First-principles data

At the DD-PBE0 on r²SCAN geometries level, an added Rh atom in a-CaMgSi2O6 (charge +1, mean over cells) (remark: not checked against measurements; a learned potential made the glass; a lower path may be missing) shows an effective migration barrier over 10 Å, measured from the lowest site of 2.08 eV.